First-principles data

r2SCAN meta-GGA gives SrMg3Pt2 in P6/mmm a B0 of 68 GPa.

r2SCAN meta-GGA predicts that UZr2C3 in C2/m has a calculated density of 9.14 g/cc, an energy relative to the most stable decomposition products of 3 meV atom⁻¹, an E_coh per atom of 7.38 eV/atom and an electronic DOS g(EF) of 0.51 per eV per atom.

r2SCAN+U predicts that Bi2ThO5 in C2/m has a calculated density of 9.16 g/cc.

r2SCAN meta-GGA predicts that Ti2AgC in P-3m1 has an atomic volume of 14.2 Å³ per atom.

r2SCAN meta-GGA predicts that Ni12Zn9Sn2Ge in Pmmm has a shear modulus of 50 GPa and a Young's modulus of 135 GPa.

HSE06 hybrid DFT predicts that Li3Hf9Ni3Pd5PtAl3Sn6 in Cm has a calculated band gap of 0.62 eV.

r2SCAN meta-GGA gives Ni2Pd4Zn5Sb2 in R-3m a magnetization M of 0.00 μB per atom.

r2SCAN meta-GGA predicts that Mg8TiHg7 in R3m (remark: the magnetic order is undecided) has a magnetization M of 0.00 μB per atom.

r2SCAN meta-GGA gives Pt3Sb in Pm-3m an atomic volume of 16.7 Å³ per atom.

r2SCAN+rVV10 predicts that Sc3Sn4N2 in P-3m1 (non-spin-polarized) has a calculated density of 6.17 g/cc, an E_coh per atom of 5.11 eV/atom and an electronic DOS g(EF) of 0.519 per eV per atom.

HSE06+D3 gives B6P in R-3m an atomic volume of 8.5 Å³ per atom.

r2SCAN meta-GGA gives KZn4P3 in Cmcm a calculated density of 4.29 g/cc, an energy relative to the most stable decomposition products of -14 meV atom⁻¹ and an E_coh per atom of 2.53 eV/atom.

r2SCAN+rVV10 gives TaS(0001) in R-3m an E_surf of 0.22 J m⁻².

DFT (PBEsol) gives ScGe2 in Cmcm a shear modulus of 64 GPa and a Young's modulus of 155 GPa.

r2SCAN meta-GGA gives Y5Ni2Au3Pb5 in Imm2 an atomic volume of 24.8 Å³ per atom.

r2SCAN meta-GGA predicts that Pd15ZnBi4 in P4/mmm has a B0 of 146 GPa.